We ran HSE06+BSE on lithium peroxide [C2/m] and found that its binding energy of the lowest zero-momentum exciton is 2.813 eV and its energy of the lowest optically active exciton is 4.304 eV.
When magnesium orthogermanate [P-3m1] (on the lattice of Mg2SiO4) is calculated with HSE06+BSE, the binding energy of the lowest zero-momentum exciton is 0.981 eV and the n(589 nm) with excitonic effects is 1.788. In experiments on unstrained Mg2GeO4 (spinel, Fd-3m), the refractive index is 1.768 (at 589 nm).
We ran HSE06+BSE on MgGeP2O8 [C2/m] and found that its binding energy of the lowest zero-momentum exciton is 0.897 eV and its n(589 nm) with excitonic effects is 1.713.
When NaBaLaBr6 [P3] is calculated with G0W0+BSE (remark: doubtful), the binding energy of the lowest zero-momentum exciton is 0.960 eV, the energy of the lowest optically active exciton is 5.556 eV and the n(589 nm) with excitonic effects is 1.927.
We ran HSE06+BSE on caesium niobate [R3m] and found that its binding energy of the lowest zero-momentum exciton is 1.462 eV, its energy of the lowest optically active exciton is 3.990 eV and its n(589 nm) with excitonic effects is 2.137.
When AlB2N3 [Cmc21] (+3% biaxial strain in the (001) plane, other dimensions held) is calculated with HSE06+BSE, the binding energy of the lowest zero-momentum exciton is 0.381 eV and the n(589 nm) with excitonic effects is 2.194.
We ran HSE06+BSE on strontium peroxide [Cmcm] (+2% biaxial strain in the (001) plane) and found that its binding energy of the lowest zero-momentum exciton is 2.764 eV.
When Li2ClI [I-42d] is calculated with G0W0+BSE, the binding energy of the lowest zero-momentum exciton is 0.687 eV, the energy of the lowest optically active exciton is 6.298 eV and the n(589 nm) with excitonic effects is 1.776.